Task: estimate the r²SCAN result for Ca3N2 in C2/m.
Answer: root mean square displacement (RMSD) of Ca along the crystallographic a axis at 298 K 0.102 Å, rms displacement of Ca along the b axis at 298 K 0.098 Å, rms displacement of Ca along c at 298 K 0.093 Å, root mean square displacement (RMSD) of N along the crystallographic a axis at 298 K 0.105 Å, rms displacement of N along the b axis at 298 K 0.094 Å and rms displacement of N along c at 298 K 0.099 Å